Calculated properties

Within M05, Au2CdSiSe4 [I-42m, tetragonal] is found to have a calculated direct gap Eg,dir of 1.540 eV.
Within MACE-MPA-0 (machine-learned potential), Co4PtPd3 [R3m, rhombohedral] is found to have an elastic constant C44 of 65.07 GPa, a Poisson's ratio from the Hill-averaged bulk and shear moduli of 0.319, a longitudinal wave speed cL in a polycrystal of 5.020 km/s, a polycrystalline transverse sound velocity of 2.590 km/s and a Debye temperature from elastic constants of 362.8 K.
TiSeS4 [P2/m, monoclinic] ((100) plane strained biaxially by -1.2%) was studied in DFT-LDA, where its strong-absorption edge at α = 10 × 10⁴ cm⁻¹ equals 0.939 eV, its R(589 nm) equals 37.66 %, its RI at 589 nm equals 3.279, its imaginary part of the refractive index at 589 nm equals 1.653, its RI at 193 nm equals 0.817 and its imaginary part of the refractive index at 193 nm equals 1.897.
Zn4C [Pm-3m] was studied in HSE, where its electronic density of states near the Fermi level (within about 0.2 eV) equals 0.302 states/eV per atom.
ZnLi2SiTe4 [I-42m, tetragonal] was studied in GGA-PBEsol, where its theoretical density equals 4.537 g/cm^3, its ⟨dNN⟩ equals 2.585 Å, its lattice constant a equals 5.938 Å, its c lattice constant equals 12.82 Å and its Zn-site bond length averaged over the 4 nearest neighbours equals 2.657 Å.
Within HSE06+D3(BJ), C14H16Cl2N2O6 [P-1, triclinic] ((100) plane strained biaxially by -2.4%) is found to have a calculated direct gap Eg,dir of 2.538 eV and a reciprocal of the direction-averaged inverse hole effective mass of 4.327 m_e.
Within GGA-PBEsol, LaOsSbO6 [P312, trigonal] is found to have a theoretical density of 7.227 g/cm^3, a ⟨dNN⟩ of 2.046 Å, a lattice constant a of 5.351 Å and a c lattice constant of 5.068 Å.
Within HSE, ScMnGe [Pnma, orthorhombic] (remark: not the ground state) is found to have an electronic density of states near the Fermi level (within about 0.4 eV) of 0.363 states/eV per atom, a spin polarization near EF of -67.24 %, a largest on-site spin moment of 4.189 μB and an E − E(P-62m) of 2.26 meV atom⁻¹.